Simulation summary

1. K2InVF6 (space group P-1): r2SCAN+U magnetic polarization J 0.14 T